Simulation summary

| crystal | symmetry | functional | result | measured |
|---|---|---|---|---|
| HfZrSe4 | P4/nbm | DFT (PBE) | D_calc 6.731 g/cm^3; average nearest-neighbor distance ⟨dNN⟩ 2.654 Å; lattice constant a 6.663 Å; c-axis length 6.508 Å; average distance from the Se site to its 2 nearest neighbors 2.731 Å | - |
| TiO2 | P42/nmc | DFT (PBEsol) | D_calc 4.574 g/cm^3; average nearest-neighbor distance ⟨dNN⟩ 1.886 Å; lattice constant a 3.361 Å; c-axis length 5.132 Å; shortest Ti–X distance (X any atom) 1.886 Å | TiO2 (rutile, P42/mnm): density 4.26 g/cm³ (specific gravity) |
| Sr2RuNbO6 | P4/mmm | DFT (PBEsol) | D_calc 6.180 g/cm^3; average nearest-neighbor distance ⟨dNN⟩ 2.113 Å; lattice constant a 3.983 Å; c-axis length 7.879 Å; average distance from the Ru site to its 5 nearest neighbors 1.993 Å | - |
| CdSnO2 | P-6m2, hexagonal | r2SCAN+rVV10 | D_calc 6.521 g/cm^3; average nearest-neighbor distance ⟨dNN⟩ 2.103 Å; lattice constant a 3.657 Å; c-axis length 11.57 Å; avg. 1NN shell distance (O site) 2.258 Å | - |